DFT results

| Compound | Symmetry | Method | Energy of mixing from Cs2MgSi and Cs2MgSn in the Cmcm structure [meV/atom] |
|---|---|---|---|
| ordered Cs2MgSn0.5Si0.5 | Amm2 | PBEsol+D3 | 0.511 |